First-principles data

r²SCAN run on Np2Se4S [P21/m] finished: average volume per atom = 23.2 Å³ per atom